{"formula": "AgInS2", "sg": "R3m", "xc": "DFT-r2SCAN", "bulk modulus [GPa]": 70, "experiment": "AgInS2 (chalcopyrite, I-42d): bulk modulus 54.1 GPa"}
{"formula": "Cd6O8Tc", "sg": "Fm-3m", "xc": "DFT-r2SCAN", "E_form [eV/atom]": -1.32}
{"formula": "Al2Cd4Li5S12V", "sg": "C2", "xc": "DFT-r2SCAN", "net magnetic moment μ [Bohr magnetons per atom]": 0.00}
{"formula": "Ge3In2Sb2", "sg": "P3", "xc": "r2SCAN+rVV10", "E_form [eV/atom]": -0.01}
{"formula": "InV3", "sg": "Pm-3n", "case": "double counting: fixed, bands: pbesol, kelvin: 600", "xc": "PBEsol+DMFT at 600 K with a fixed double counting, paramagnetic", "gap in the paramagnetic DMFT spectral function [eV]": 0.0, "ratio of the DMFT effective mass to the band mass": 1.51, "γ_DMFT per f.u. [mJ/(mol K²)]": 32.3, "maximum persistent local moment μ_loc (one Cartesian component, paramagnetic DMFT) [μ_B]": 0.56, "largest equal-time local moment ⟨m_z²⟩^(1/2) from dynamical mean-field theory (DMFT) [μ_B]": 1.99, "experiment": "InV3 (A15, Pm-3n): band gap 0 eV (a metal, no gap)"}
{"formula": "Sc3Sn4B", "sg": "C2", "xc": "DFT-r2SCAN", "mean atomic volume [A^3/atom]": 21.4}
{"formula": "CoScTe", "sg": "F-43m", "xc": "DFT-r2SCAN", "bulk modulus [GPa]": 121}
{"formula": "LiHg2InS4", "sg": "I-42m", "xc": "r2SCAN+rVV10", "mass density [g cm⁻³]": 5.64, "energy above the lowest-energy combination of other phases [meV per atom]": 25, "cohesive energy per atom [eV/atom]": 2.92}
{"formula": "GaLaS5Sr2", "sg": "Ccce", "xc": "DFT-r2SCAN", "net magnetic moment μ [Bohr magnetons per atom]": 0.00}
{"formula": "O3Sm2", "sg": "R-3c", "xc": "r2SCANh", "E_form [eV/atom]": -3.71, "experiment": "O3Sm2 (phase not stated): formation enthalpy -1824 kJ/mol (298 K)"}
{"formula": "B2CoFe4Si", "sg": "I4/mcm", "xc": "DFT-r2SCAN", "bulk modulus [GPa]": 208}
{"formula": "GaSi2", "sg": "Pmna", "xc": "DFT-r2SCAN", "mass density [g cm⁻³]": 3.46, "energy above the lowest-energy combination of other phases [meV per atom]": 38, "cohesive energy per atom [eV/atom]": 4.02, "DOS(EF) [per eV per atom]": 0.14}
{"formula": "Al3Be14Mn2", "sg": "P-6m2", "xc": "DFT-r2SCAN", "mean atomic volume [A^3/atom]": 9.2}
{"formula": "CdO2Zr2", "sg": "I4/mmm", "xc": "DFT-r2SCAN", "net magnetic moment μ [Bohr magnetons per atom]": 0.00}
{"formula": "CaO6V2", "sg": "C2/m", "xc": "r2SCAN+rVV10", "mean atomic volume [A^3/atom]": 12.0}
{"formula": "AuBiO5S", "sg": "P21/c", "xc": "r2SCAN+rVV10", "computed band gap Eg [eV]": 2.62}